First-principles data

With r2SCAN, we obtain for Zr5Pb3S (space group P63/mcm) a density of electronic states at ε_F of 0.43 per eV per atom. With r2SCAN, we obtain for LaAlSi (space group I-4m2) a density of electronic states at ε_F of 0.17 per eV per atom. Calculations on Ba2Ga2Al3 (space group C2/m) with r2SCAN yield a density of electronic states at ε_F of 0.40 per eV per atom. Calculations on LaMg2Ag2In2 (space group R-3m) with r2SCAN yield a density of electronic states at ε_F of 0.49 per eV per atom. Calculations on ScMg2Cu9 (space group R-3m) with r2SCAN yield a density of electronic states at ε_F of 0.45 per eV per atom. Calculations on V2Ag3Sb4 (space group P63/mmc) with r2SCAN yield a density of electronic states at ε_F of 0.37 per eV per atom. Calculations on Sm3TlC (space group Pm-3m) with r2SCAN yield a density of electronic states at ε_F of 0.18 per eV per atom. Calculations on YRh6In5 (space group Cmmm) with r2SCAN yield a density of electronic states at ε_F of 0.34 per eV per atom. With r2SCAN, we obtain for Sr6Ag2Au (space group P21/c) a density of electronic states at ε_F of 0.73 per eV per atom. Calculations on Ti2CoNiPt2Zn2 (space group P-4m2) with r2SCAN yield a density of electronic states at ε_F of 0.49 per eV per atom. With r2SCAN, we obtain for LiCa2Pt4Si3 (space group P-4m2) a density of electronic states at ε_F of 0.50 per eV per atom. Calculations on Sr2Mg3In (space group R-3m) with r2SCAN yield a density of electronic states at ε_F of 0.64 per eV per atom. With r2SCAN, we obtain for RhCu2Zn6 (space group C2/m) a density of electronic states at ε_F of 0.26 per eV per atom. Calculations on LaYMg14 (space group P-6m2) with r2SCAN yield a density of electronic states at ε_F of 0.63 per eV per atom. Calculations on Rb3CoAg2H9 (space group R-3m) with r2SCAN yield a density of electronic states at ε_F of 0.19 per eV per atom. Calculations on WNiP8 (space group P-31c) with r2SCAN yield a density of electronic states at ε_F of 0.17 per eV per atom. With r2SCAN, we obtain for Pd7SnSb2As2 (space group I4/mmm) a density of electronic states at ε_F of 0.30 per eV per atom. With r2SCAN, we obtain for Pd6Zn5Al (space group Immm) a density of electronic states at ε_F of 0.24 per eV per atom. With r2SCAN, we obtain for Ba3Pd3Pt (space group C2/m) a density of electronic states at ε_F of 0.37 per eV per atom. With r2SCAN, we obtain for TaRh2Pt (space group P4/mmm) a density of electronic states at ε_F of 0.68 per eV per atom. Calculations on PrRu2Al10 (space group Cmcm) with r2SCAN yield a density of electronic states at ε_F of 0.22 per eV per atom. Calculations on CaNiGe (space group I41md) with r2SCAN yield a density of electronic states at ε_F of 0.51 per eV per atom. With r2SCAN, we obtain for Sc2ZnAl5 (space group Pbam) a density of electronic states at ε_F of 0.30 per eV per atom. Calculations on U3Ni3Sn4 (space group I-43d) with r2SCAN yield a density of electronic states at ε_F of 0.95 per eV per atom. With r2SCAN, we obtain for YNi5B2 (space group Immm) a density of electronic states at ε_F of 0.49 per eV per atom. Calculations on RhPdCuAl (space group F-43m) with r2SCAN yield a density of electronic states at ε_F of 0.20 per eV per atom. Calculations on BaRh4Ge6 (space group I-42m) with r2SCAN yield a density of electronic states at ε_F of 0.26 per eV per atom. Calculations on HfZr3Sb2 (space group P-4m2) with r2SCAN yield a density of electronic states at ε_F of 0.59 per eV per atom. With r2SCAN, we obtain for Sr2PtZn3Sn4 (space group P-4m2) a density of electronic states at ε_F of 0.34 per eV per atom. Calculations on Ti6InSb (space group Amm2) with r2SCAN yield a density of electronic states at ε_F of 0.59 per eV per atom. With r2SCAN, we obtain for Mg14GaSb (space group Amm2) a density of electronic states at ε_F of 0.33 per eV per atom. Calculations on SrAg4In8 (space group I4/mmm) with r2SCAN yield a density of electronic states at ε_F of 0.30 per eV per atom.